Simulation summary

* CuPt-ordered In2AsSb (space group R3m), Se substituting for Sb, 1 in 7: GGA-PBEsol substitutional energy -0.51 eV
* Al4 Mo1 Ti1 (space group No. 38), Al-site Si (Si_Al) (site 3 of 4), on 1 of 24 sublattice sites: GGA-PBEsol substitutional energy -0.12 eV